First-principles data

At the optB86b-vdW level, C2Hf2N3Ti3 (space group I4/mmm) (+2.4% biaxial strain in (001), no Poisson relaxation) shows a calculated bandgap of 0.00 eV.